Crystal  Symmetry  Case  Theory  Remark  Result
In3Ga2N5  R3m  neutral Ga-on-In antisite (site 2 of 3), 30-atom cell, from the pure elements  PBEsol  -  defect formation enthalpy ΔHf -1.22 eV
LaYPt2  Amm2  -  r2SCAN+D3(BJ)-ATM  -  computed band gap Eg 0.00 eV
Sc4PAsBiSb  Imma  -  PET-OMat-S (machine-learned potential)  -  atomic volume 22.9 A^3/atom
BeZn3SeTe3  Cm  (010) surface, 4.1 Å film  vdW-DF3-opt1  doubtful: it includes the strain energy of another functional's geometry  surface formation energy 0.34 J/m^2